With LDA, we obtain for iron diselenide (P63/mmc, no. 194) a density of states N(E) averaged over approximately EF ± 0.2 eV of 0.634 states/eV per atom, a DOS spin polarization near EF of -5.84 % and a largest atomic spin magnetic moment of 1.749 μB.

Calculations on W2ZrSi2 (I4/mmm, no. 139) (constrained to the Co2ZrSi2 lattice) with PBEsol yield a density of states N(E) averaged over approximately EF ± 0.2 eV of 0.743 states/eV per atom.